Calculated properties

Calculations on the etch step (*Si)(*SiH)Si(OH)2 + H2O(g) → (*Si)Si(OH)3 + *SiH2 (H2O breaking the Si-Si chain bond; once the site has reacted with 1 H2O) on Si(110), with one H on each top Si atom (1.25 nm² cell) with r2SCAN+rVV10 (remark: its k-points omit Γ, so the gap may be too wide) yield an E_HOMO (slab, before reaction, vs. vacuum) of -5.18 eV and an energy of the lowest unoccupied state of the initial slab, referenced to vacuum of -3.14 eV.

Calculations on the etch step (*NH)Si(CH3)3 + HF(g) + H2O(g) → *NH2 + H2O(g) + SiF(CH3)3(g) (HF breaking the last Si-N back bond, with H2O as the proton's relay) on α-cristobalite SiO2(101) with 4.9 single silanols per nm² (1.63 nm² cell) with r2SCAN+rVV10 yield an E_HOMO (slab, before reaction, vs. vacuum) of -6.78 eV, an energy of the lowest unoccupied state of the initial slab, referenced to vacuum of -1.37 eV, a slab HOMO energy vs. vacuum after reaction, with any gas-phase product removed of -6.79 eV and a slab LUMO energy vs. vacuum after reaction, with any gas-phase product removed of -1.22 eV.

With r2SCAN+rVV10, we obtain for the etch step (*Ge)GeCl3 + HCl(g) → *GeH + GeCl4(g) (HCl breaking the last Ge-Ge back bond; once the site has reacted with 2 Cl2) on (2×1) Si0.5Ge0.5(100) with one chlorine atom chemisorbed on each atom of the surface dimers (at the Ge that starts bonded to Cl at 2.17, Cl at 2.17, Cl at 2.18 and Ge at 2.57 Å, whose 2.57 Å bond breaks, 1.22 nm² cell) (remark: includes the strain of a crowded layer; its k-points omit Γ, so the gap may be too wide; may include the relief of strain in an etched pit; one random arrangement of the alloy) a slab HOMO energy vs. vacuum after reaction, with any gas-phase product removed of -6.32 eV and a slab LUMO energy vs. vacuum after reaction, with any gas-phase product removed of -4.68 eV.

With r2SCAN+rVV10, we obtain for the reaction C2H5* + H* → C2H6(g) (recombinative desorption) at two top atoms that face each other across a trough (Ga-C2H5 and P-H) on otherwise adsorbate-free GaP(110) (1.25 nm² cell) (remark: its k-points omit Γ, so the gap may be too wide) a pre-reaction HOMO level of the slab relative to E_vac of -5.53 eV, an E_LUMO of the slab vs. vacuum (before the step) of -3.79 eV and a slab HOMO energy vs. vacuum after reaction (any gas-phase product removed) of -5.79 eV.

Calculations on the etch step (*N)2(*NH)SiCl + H2O(g) → (*N)(*NH)SiCl(OH) + *NH (H2O breaking the Si-N back bond (to *N)) on β-phase Si3N4 (0001) surface functionalized with chlorine at 6.0 atoms/nm² and NH at 6.0 groups/nm² (1.50 nm² cell) with r2SCAN+rVV10 (remark: one edge is a state of the slab's back) yield an E_HOMO (slab, before reaction, vs. vacuum) of -6.42 eV and an energy of the lowest unoccupied state of the initial slab, referenced to vacuum of -1.85 eV.

With r2SCAN+rVV10, we obtain for the etch step *OH + *OH → *O + H2O(g) (H2O forming from OH and a neighbouring OH; once the site has reacted with 2 HCl) on bare rutile GeO2(110) (1.07 nm² cell) (remark: sensitive to the slab's thickness; the initial surface may have a lower form) an E_HOMO (slab, before reaction, vs. vacuum) of -8.12 eV and an energy of the lowest unoccupied state of the initial slab, referenced to vacuum of -5.77 eV.

Calculations on the reaction O-H* + O-Ta(NMe2)4* → (O)2Ta(NMe2)3* + HNMe2 (later ligand exchange; following O-H* + Ta(NMe2)5 → O-Ta(NMe2)4* + HNMe2; the grafted Ta is bonded to one O of the surface) on hydroxylated α-Al2O3(0001), with 15.3 bridging OH per nm² (1.37 nm² cell) with r2SCAN+rVV10 yield a pre-reaction HOMO level of the slab relative to E_vac of -4.37 eV, an E_LUMO of the slab vs. vacuum (before the step) of -1.15 eV and a change in the supercell dipole moment along the outward surface normal from the pre-reaction surface to the TS of 0.23 e Å.